Calculated properties

With a collision-limit estimate on ωB97M(2)//PBE0-D3(BJ), we obtain for the gas-phase reaction W(CO)5(NMe3) → W(CO)5 + NMe3 (remark: not checked against measurements) a log10(k∞,max/s⁻¹) at 200 °C of 0.6, a log10(k∞,max/s⁻¹) at 300 °C of 3.7 and a log10(k∞,max/s⁻¹) at 400 °C of 5.9. With a collision-limit estimate on ωB97M-V//PBE0-D3(BJ), we obtain for the gas-phase reaction Mo(CO)5(PH3) → Mo(CO)5 + PH3 (remark: not checked against measurements) a log10(k∞,max/s⁻¹) at 200 °C of 2.4, a log10(k∞,max/s⁻¹) at 300 °C of 5.0 and a log10(k∞,max/s⁻¹) at 400 °C of 6.9.